When holes in Bi2Te3 (C2/m) is calculated with r2SCAN + SOC (remark: The undoped crystal's own electrons and holes change the coefficient by 10 μV/K or more up to 10¹⁹ per cm³ at 300 K, up to 10²⁰ at 600 K and up to 10²⁰ at 900 K, and the second set's often at heavier doping and lower temperature too. Those values, of which some even have their sign reversed, hang on the gap, and on giving electrons and holes the same relaxation time. r2SCAN usually makes a gap too narrow. HSE06 gives these bands a gap of 0.13 eV), the Seebeck coefficient α for a doping density of 1e+18/cm³ at 900 K is -21 uV/K, the Seebeck coefficient α for a doping density of 1e+19/cm³ at 900 K is -10 uV/K, the Seebeck coefficient α for a doping density of 1e+20/cm³ at 900 K is 88 uV/K and the Seebeck coefficient α for a doping density of 1e+21/cm³ at 900 K is 106 uV/K.
When hole carriers in indium monobismuthide (InBi) (P4/nmm, tetragonal) is calculated with r2SCAN + SOC (remark: The undoped crystal's own electrons and holes change the coefficient by 10 μV/K or more up to 10²⁰ per cm³ at 300 K, up to 10²¹ at 600 K and up to 10²¹ at 900 K, and the second set's often at heavier doping and lower temperature too. Those values hang on the overlap, and on giving electrons and holes the same relaxation time. r2SCAN can close a real gap. HSE06 gives these bands no gap), the Seebeck coefficient α for a doping density of 1e+18/cm³ at 900 K is 37 uV/K, the Seebeck coefficient α for a doping density of 1e+19/cm³ at 900 K is 38 uV/K, the Seebeck coefficient α for a doping density of 1e+20/cm³ at 900 K is 46 uV/K and the Seebeck coefficient α for a doping density of 1e+21/cm³ at 900 K is 63 uV/K.
When n-type conduction in gamma-elemental boron is calculated with HSE06 + SOC, the Seebeck coefficient α for a doping density of 1e+18/cm³ at 900 K is -704 uV/K, the Seebeck coefficient α for a doping density of 1e+19/cm³ at 900 K is -506 uV/K, the Seebeck coefficient α for a doping density of 1e+20/cm³ at 900 K is -310 uV/K and the Seebeck coefficient α for a doping density of 1e+21/cm³ at 900 K is -128 uV/K.
We ran HSE06 + SOC on n-type conduction in AlInO$_3$ (Pnma, orthorhombic) and found that its Seebeck coefficient α for a doping density of 1e+18/cm³ at 900 K is -484 uV/K, its Seebeck coefficient α for a doping density of 1e+19/cm³ at 900 K is -290 uV/K and its Seebeck coefficient α for a doping density of 1e+20/cm³ at 900 K is -119 uV/K.